Simulation summary

Formula, Symmetry, Case, Method, Remark, DOS within ~0.4 eV of EF [states/eV per atom]
WNbTe₄, P6̄m2, "neutral point defect Nb_{Te} (next to 3 Nb), 24-atom simulation cell", DFT (LDA), -, 0.326
four-layer hexagonal RuBaO₃, -, "neutral point defect V_{Ru}, 40-atom simulation cell", DFT-PBEsol, doubtful, 0.609
In₃Au₃Zr₂, P4̄m2, -, DFT-r2SCAN, -, 0.595
PtNiTe2, R3m, "neutral Te interstitial, 28-atom cell", DFT-PBE, -, 0.502